First-principles data

r²SCAN predicts that near-interfacial V_O defect with one F atom added, a-SiO2 on a-InGaZnO4, model #2 (in the amorphous InGaZnO4, 3.2 Å away from interface 1) (remark: one site in one model; includes a wider rearrangement of the stack; not checked against measurements) has a binding energy (positive if bound) relative to interstitial F 7.0 Å into the amorphous InGaZnO4, Fermi level at the CBM of amorphous InGaZnO4 of 3.11 eV.